According to r2SCAN, Ca2PdSi3 (space group Fmmm) has a mean Bader basin volume (Ca) of 13.9 Å³, a mean Bader basin volume (Pd) of 26.3 Å³ and a mean Bader basin volume (Si) of 23.5 Å³.
According to r2SCAN, ordered Ba0.5Ca0.5Mg (space group P4/mmm) has an interband ε2 (0.5 eV) of 88, an interband ε2 (0.75 eV) of 33, an interband ε2 (1 eV) of 17, an interband ε2 (1.25 eV) of 10, an interband ε2 (1.5 eV) of 9.4 and an interband ε2 (2 eV) of 12.